First-principles data

Compound; Case; Functional; Remark; Result
dissociation of adsorbed Ti(NH)Cl3 into adsorbed Ti(NH)Cl2 and Cl on the N/Ti-terminated TiN(100) surface; -; rev-vdW-DF2; this method puts whole depositions too far uphill; reaction energy at infinite separation of the adsorbed species 0.61 eV
Si2H6* → SiH3SiH2* + H* on Ru(0001) precovered with 5.9 O/nm²; 1.02 nm² surface supercell; optB88-vdW//rev-vdW-DF2; "not checked against measurements; an adsorbate has partly split; it may split as it lands"; reaction energy at infinite separation of the adsorbed species 0.03 eV
Si0.5Ge0.5(100)-(2×1), with one Cl on each dimer atom; etch step (*Si)2(*SiCl)GeCl → the surface without it + GeCl2(g) (GeCl2 leaving, with its neighbour's Cl), site with one Ge atom initially bonded to one Cl (2.16 Å) and three Si (2.40, 2.41, 2.46 Å), 1.22 nm² surface cell; rev-vdW-DF2//r²SCAN+rVV10; "r2SCAN+rVV10 missed its lab check on desorption; for the first to leave a perfect terrace; one random arrangement of the alloy; other bonds change too"; reaction energy to the separated products 3.60 eV
a-In2O3; reaction In-O + HF → In-F + H-O of one molecule with one In-O bond, attack on the In of one InO5 unit, at a 2.05 Å bond selected for a low-lying product, leaving O shared by 3 In at 100° and 141° to that bond; rev-vdW-DF2 on r²SCAN+rVV10 geometries; "the same calculation in r2SCAN+rVV10 missed its lab check on reaction energies; a learned potential made the glass; other bonds change too; the search is unsure in glasses with a metal; the molecule falls apart with no barrier; the attacked bond doesn't fully break"; ΔE_rxn (vs. free molecule + empty glass, negative = favourable) -1.06 eV